amorphous In-Ga-Zn oxide (In:Ga:Zn = 1:3:6), O atom (bonded to 2 Ga and 1 Zn; to 2 Ga and 2 Zn without the defect; 3.16 Å from the defect) at an O vacancy with one H 2.5 Å away (charge -1; as H on metal; the missing O was bonded to 1 Ga and 2 Zn; the metals nearest to the vacant site are Zn at 1.3 Å, Ga at 1.7 Å, Ga at 2.8 Å, Zn at 2.9 Å and Zn at 3.4 Å); r²SCAN (remark: such values missed their lab check; a learned potential made the glass; metals trap two of the electrons, and in HSE06 such forms are almost never as stable as charge +1); quadrupole coupling C_Q of ¹⁷O 3.46 MHz; field-gradient asymmetry η 0.63
amorphous In-Ga oxide (In:Ga = 1:2), O atom (bonded to 2 In and 1 Ga; 2.93 Å from the defect) at interstitial H (charge -1; as a hydroxyl; nearest metals Ga at 2.4 Å, Ga at 2.5 Å, Ga at 2.8 Å, In at 2.9 Å and In at 3.2 Å); LAK on r²SCAN geometries (remark: such values missed their lab check; a learned potential made the glass; metals trap two of the electrons, and in HSE06 such forms are almost never as stable as charge +1; includes a lasting rearrangement of the glass); quadrupole coupling C_Q of ¹⁷O 4.86 MHz
amorphous GaZnO_x (Ga/Zn = 1/1), O atom (bonded to 3 Zn at 1.88 to 1.94 Å), defect-free quenched configuration #8; r²SCAN (remark: such values missed their lab check; a learned potential made the glass); quadrupole coupling C_Q of ¹⁷O 5.70 MHz; field-gradient asymmetry η 0.31
amorphous In-Ga-Zn oxide (In:Ga:Zn = 3:2:1), O atom (bonded to 3 In at 2.06 to 2.12 Å), defect-free, quenched sample 6; HSE06 on r²SCAN geometries (remark: such values missed their lab check; a learned potential made the glass); quadrupole coupling C_Q of ¹⁷O 4.49 MHz
amorphous In-Ga-Zn oxide (In:Ga:Zn = 5:1:3), O atom (bonded to 2 In and 1 Ga; 3.24 Å from the defect) at an O vacancy with one H 3.0 Å away (charge -1; as H on metal; the missing O was bonded to 1 Ga and 2 Zn; the metals nearest to the vacant site are Ga at 1.6 Å, Zn at 1.7 Å, Zn at 2.0 Å, Zn at 3.0 Å and Zn at 3.2 Å); HSE06 on r²SCAN geometries (remark: such values missed their lab check; a learned potential made the glass; it may ionize in a larger cell; metals trap two of the electrons, and in HSE06 such forms are almost never as stable as charge +1; the sign means little, as η is near 1); quadrupole coupling C_Q of ¹⁷O -4.66 MHz
amorphous In-Ga-Zn oxide (In:Ga:Zn = 5:1:6), O atom (bonded to 1 In and 3 Zn; 3.84 Å from the defect) at an O vacancy (charge 0; the missing O was bonded to 1 In, 1 Ga and 2 Zn; nearest metals Ga at 1.4 Å, Zn at 1.6 Å, Zn at 1.7 Å, In at 2.7 Å and Zn at 3.3 Å); HSE06 on r²SCAN geometries (remark: such values missed their lab check; a learned potential made the glass); quadrupole coupling C_Q of ¹⁷O 2.09 MHz
amorphous In-Ga oxide (In:Ga = 3:1), O atom (bonded to 2 In and 2 Ga; 3.25 Å from the defect) at an O vacancy holding two H (charge +2; as one H on metal and a hydroxyl; the missing O was bonded to 3 In and 1 Ga; nearest metals In at 2.1 Å, Ga at 2.2 Å, In at 2.2 Å, In at 2.5 Å and In at 3.4 Å); HSE06 on r²SCAN geometries (remark: such values missed their lab check; a learned potential made the glass); quadrupole coupling C_Q of ¹⁷O 0.97 MHz
amorphous InGaZnO_x (In/Ga/Zn molar ratio 2/1/3), O atom (bonded to 2 In and 1 Zn; 3.58 Å from the defect) at an O vacancy (charge 0; the missing O was bonded to 2 In, 1 Ga and 1 Zn; nearest metals In at 1.7 Å, Zn at 1.9 Å, Ga at 2.1 Å, In at 2.7 Å and Zn at 3.7 Å); HSE06 on r²SCAN geometries (remark: such values missed their lab check; a learned potential made the glass); quadrupole coupling C_Q of ¹⁷O 5.14 MHz
amorphous InGaZnO_x (In/Ga/Zn molar ratio 2/1/2), O atom (bonded to 1 In, 1 Ga and 1 Zn at 1.83 to 2.25 Å), defect-free quenched configuration #7; r²SCAN (remark: such values missed their lab check; a learned potential made the glass); quadrupole coupling C_Q of ¹⁷O 5.79 MHz; field-gradient asymmetry η 0.50
amorphous GaZnO_x (Ga/Zn = 5/1), O atom (bonded to 2 Ga and 1 Zn; 3.07 Å from the defect) at an O vacancy with one H 2.1 Å away (charge -1; as H on metal; the missing O was bonded to 3 Ga; the metals nearest to the vacant site are Ga at 1.5 Å, Ga at 1.7 Å, Ga at 2.5 Å, Ga at 3.5 Å and Zn at 3.5 Å); HSE06 on r²SCAN geometries (remark: such values missed their lab check; a learned potential made the glass; metals trap two of the electrons); quadrupole coupling C_Q of ¹⁷O 5.15 MHz
amorphous Ga2O3, O atom (bonded to 3 Ga; 2.94 Å from the defect) at interstitial H (charge +1; as a hydroxyl; nearest metals Ga at 2.4 Å, Ga at 2.5 Å, Ga at 3.0 Å, Ga at 3.1 Å and Ga at 3.2 Å); HSE06 on r²SCAN geometries (remark: such values missed their lab check; a learned potential made the glass); quadrupole coupling C_Q of ¹⁷O 5.86 MHz
InGaZnO4 with an amorphous structure, O atom (bonded to 2 Ga and 1 Zn; 2.58 Å from the defect) at an O vacancy (charge +2; the missing O was bonded to 1 In, 1 Ga and 2 Zn; nearest metals Zn at 2.2 Å, Zn at 2.4 Å, Ga at 2.5 Å, In at 2.6 Å and Ga at 3.5 Å); HSE06 on r²SCAN geometries (remark: such values missed their lab check; a learned potential made the glass); quadrupole coupling C_Q of ¹⁷O 4.02 MHz
amorphous In-Ga oxide (In:Ga = 2:1), O atom (bonded to 1 In and 2 Ga; 3.90 Å from the defect) at interstitial H (charge +1; as a hydroxyl; nearest metals In at 2.6 Å, In at 2.8 Å, In at 2.8 Å, Ga at 3.3 Å and In at 3.6 Å); LAK on r²SCAN geometries (remark: such values missed their lab check; a learned potential made the glass); quadrupole coupling C_Q of ¹⁷O 2.23 MHz
amorphous InZnO_x (In/Zn = 1/2), O atom (bonded to 2 In and 1 Zn at 1.96 to 2.06 Å), defect-free quenched configuration #5; r²SCAN (remark: such values missed their lab check; a learned potential made the glass); quadrupole coupling C_Q of ¹⁷O 4.26 MHz; field-gradient asymmetry η 0.41
amorphous InZnO_x (In/Zn = 2/1), O atom (bonded to 3 In; 3.11 Å from the defect) at an O vacancy holding one H (charge +1; as H on metal; the missing O was bonded to 3 In and 1 Zn; nearest metals In at 2.1 Å, In at 2.2 Å, In at 2.5 Å, Zn at 2.7 Å and In at 3.6 Å); HSE06 on r²SCAN geometries (remark: such values missed their lab check; a learned potential made the glass; includes a lasting rearrangement of the glass); quadrupole coupling C_Q of ¹⁷O 4.38 MHz
amorphous InGaZnO_x (In/Ga/Zn molar ratio 1/4/1), O atom (bonded to 1 In, 1 Ga and 1 Zn; 3.01 Å from the defect) at an O vacancy holding one H (charge -1; as H on metal; the missing O was bonded to 3 Ga and 1 Zn; nearest metals Ga at 1.5 Å, Ga at 1.8 Å, Zn at 2.2 Å, Ga at 2.4 Å and Zn at 3.4 Å); HSE06 on r²SCAN geometries (remark: such values missed their lab check; a learned potential made the glass; it may ionize in a larger cell; metals trap two of the electrons, and in HSE06 such forms are almost never as stable as charge +1); quadrupole coupling C_Q of ¹⁷O 5.44 MHz
amorphous In-Ga oxide (In:Ga = 1:5), O atom (bonded to 1 In and 2 Ga; 2.68 Å from the defect) at interstitial H (charge -1; as H on metal; nearest metals Ga at 1.5 Å, In at 2.3 Å, Ga at 2.3 Å, Ga at 3.5 Å and Ga at 3.5 Å); HSE06 on r²SCAN geometries (remark: such values missed their lab check; a learned potential made the glass; usually not the lowest form at this charge; includes a lasting rearrangement of the glass); quadrupole coupling C_Q of ¹⁷O 4.75 MHz
amorphous GaZnO_x (Ga/Zn = 1/2), O atom (bonded to 1 Ga and 3 Zn; 3.18 Å from the defect) at an O vacancy holding one H (charge +1; as H on metal; the missing O was bonded to 1 Ga and 3 Zn; nearest metals Ga at 1.8 Å, Zn at 2.0 Å, Zn at 2.3 Å, Zn at 3.1 Å and Ga at 3.4 Å); HSE06 on r²SCAN geometries (remark: such values missed their lab check; a learned potential made the glass; includes a lasting rearrangement of the glass); quadrupole coupling C_Q of ¹⁷O -2.32 MHz
In2O3 with an amorphous structure, O atom (bonded to 4 In; to 3 In without the defect; 3.19 Å from the defect) at an O vacancy holding one H (charge +1; as H on metal; the missing O was bonded to 3 In; nearest metals In at 2.1 Å, In at 2.2 Å, In at 2.3 Å, In at 3.1 Å and In at 3.2 Å); HSE06 on r²SCAN geometries (remark: such values missed their lab check; a learned potential made the glass; the sign means little, as η is near 1); quadrupole coupling C_Q of ¹⁷O 2.28 MHz
amorphous In-Ga-Zn oxide (In:Ga:Zn = 1:3:2), O atom (bonded to 2 Ga and 1 Zn at 1.84 to 2.00 Å), defect-free, quenched sample 6; HSE06 on r²SCAN geometries (remark: such values missed their lab check; a learned potential made the glass); quadrupole coupling C_Q of ¹⁷O 5.03 MHz
amorphous InGaO_x (In/Ga = 1/1), O atom (bonded to 2 In and 1 Ga; to 3 In and 1 Ga without the defect; 2.53 Å from the defect) at an O vacancy holding one H (charge +1; as H on metal; the missing O was bonded to 3 In and 1 Ga; nearest metals In at 2.5 Å, In at 2.5 Å, In at 2.7 Å, Ga at 2.7 Å and In at 3.0 Å); LAK on r²SCAN geometries (remark: such values missed their lab check; a learned potential made the glass; includes a lasting rearrangement of the glass); quadrupole coupling C_Q of ¹⁷O 3.37 MHz
amorphous InGaZnO_x (In/Ga/Zn molar ratio 2/3/1), O atom (bonded to 2 Ga and 1 Zn; to 2 Ga and 2 Zn without the defect; 2.71 Å from the defect) at interstitial H (charge -1; as H on metal; nearest metals Ga at 1.7 Å, Zn at 1.8 Å, Ga at 2.7 Å, Ga at 3.1 Å and In at 3.2 Å); r²SCAN (remark: such values missed their lab check; a learned potential made the glass; usually not the lowest form at this charge); quadrupole coupling C_Q of ¹⁷O 4.85 MHz; field-gradient asymmetry η 0.82
amorphous In-Ga-Zn oxide (In:Ga:Zn = 1:2:1), O atom (bonded to 2 Ga and 1 Zn; to 3 Ga and 1 Zn without the defect; 3.19 Å from the defect) at an O vacancy holding two H (charge +2; as one H on metal and a hydroxyl; the missing O was bonded to 2 Ga and 1 Zn; nearest metals Ga at 1.6 Å, Zn at 2.7 Å, Ga at 2.8 Å, Ga at 2.8 Å and Ga at 3.1 Å); HSE06 on r²SCAN geometries (remark: such values missed their lab check; a learned potential made the glass); quadrupole coupling C_Q of ¹⁷O 6.11 MHz
amorphous GaZnO_x (Ga/Zn = 1/5), O atom (bonded to 2 Ga and 2 Zn; to 2 Ga and 1 Zn without the defect; 3.94 Å from the defect) at an O vacancy with one H 2.8 Å away (charge -1; as H on metal; the missing O was bonded to 1 Ga and 2 Zn; the metals nearest to the vacant site are Zn at 1.5 Å, Ga at 1.6 Å, Zn at 1.9 Å, Zn at 3.2 Å and Zn at 3.5 Å); LAK on r²SCAN geometries (remark: such values missed their lab check; a learned potential made the glass; metals trap two of the electrons, and in HSE06 such forms are almost never as stable as charge +1); quadrupole coupling C_Q of ¹⁷O 2.93 MHz